DFT-PBEsol predicts that LuB6 (Pm-3m, No. 221) has a density of states N(E) averaged over approximately EF ± 0.4 eV of 0.117 states/eV per atom.
DFT (r2SCAN) predicts that a neutral Si vacancy (site 2 of 5) in TaSi5C6 (P3m1) (48-atom cell) has a density of states N(E) averaged over approximately EF ± 0.4 eV of 0.190 states/eV per atom.